Formula & Symmetry & Functional & Result \\
\hline
Y4Te2SeS & P2/m & HSE06 & theoretical electronic band gap 0.00 eV \\
Ca3Mn2W2O12 & P1 & r2SCAN+U & largest magnetic moment from the spin density integrated over an atomic sphere 3.28 μB \\
Cu2CoO3 & Pmmn & r2SCAN+U & elastic modulus c11 338 GPa; elastic modulus c12 110 GPa; elastic modulus c13 102 GPa; elastic modulus c22 156 GPa; elastic modulus c23 65.3 GPa; elastic modulus c33 118 GPa \\
Na3YNp2S6 & C2/m & r2SCAN shifted to the HSE06 gap & theoretical onset energy in excess of the band gap Eg 0.23 eV; photon energy at which the direct absorption coefficient reaches 10 μm⁻¹ 2.03 eV; optical absorption coefficient for vertical transitions at a wavelength of 589 nm 11 per μm; ideal solar cell efficiency η (thickness L = 0.5 μm, direct absorption) 23.0 % \\
Ca4Pd & I41/amd & r²SCAN & compression modulus 25 GPa \\
Rb2CdZn2O4 & C2/m & r2SCAN shifted to the HSE06 gap & theoretical onset energy in excess of the band gap Eg 0.63 eV; photon energy at which the direct absorption coefficient reaches 10 μm⁻¹ 3.93 eV; optical absorption coefficient for vertical transitions at a wavelength of 589 nm 0.00 per μm; ideal solar cell efficiency η (thickness L = 0.5 μm, direct absorption) 2.9 % \\
CoSb2O6 & P-31m & r2SCAN+U & site-averaged Co spin moment (incl. induced contributions) 3 μB \\
BaCu2Si2O7 & Pnma & r²SCAN & shear modulus G 43.2 GPa; Young's modulus (Y) 112 GPa; ν 0.30; density 4.60 g/cc; B 90.2 GPa; elastic anisotropy (universal index) 0.96 \\